PdHf2O6 (#60)
functional: r2SCAN
mean atomic volume: 12 Å3/atom

CoMnGaCrN4 (#31)
functional: r2SCAN
mean atomic volume: 11 Å3/atom

AlTiNS2 (Pmmn)
functional: r2SCAN+rVV10
mean atomic volume: 18 Å3/atom

GeSb2O7 (#115)
functional: r2SCAN+rVV10
mean atomic volume: 11 Å3/atom

WGe2 (Pnma), (102) surface
functional: r2SCAN
work function Φ: 4.5 eV

LaYO3 (#8)
functional: r2SCAN
calculated density: 5.96 g/cm³
ΔE vs. competing phases: 30 meV atom⁻¹
cohesive energy: 7.06 eV/atom

GaS2 (#41)
functional: r2SCAN+rVV10
formation energy: -0.6 eV/atom

K4CdAsP (#160)
functional: HSE06
theoretical minimum direct band gap: 1.43 eV
bandgap calculated with spin–orbit coupling (SOC): 1.34 eV